Formula & Space group & Case & Functional & Remark & Result \\
\hline
ordered Sc$_{0.5}$Al$_{0.5}$N & Cm & with the lattice vectors of ScGaN$_{2}$ & PET-MAD-S 1.6 (machine-learned potential) & without LO-TO splitting & top optical phonon 715 cm⁻¹ \\
NbSi$_{2}$C$_{3}$ & I$\bar{4}$m2 & - & SevenNet-l3i5 (machine-learned potential) & - & lowest optical phonon at the zone centre (negative if imaginary) 128.2 cm⁻¹ \\
In$_{5}$NP$_{4}$ & I$\bar{4}$ & - & RS-DDH & - & calculated smallest direct gap 0.734 eV \\
In3GaSe3S & Cm & - & HSE06+D3(BJ) & - & calculated smallest direct gap 1.352 eV; hole mass (harmonic mean over directions) 0.272 m_e; shear modulus (Hill average) 19.55 GPa; Young's modulus (Hill average) 49.25 GPa; Poisson's ratio (Hill average) 0.260 \\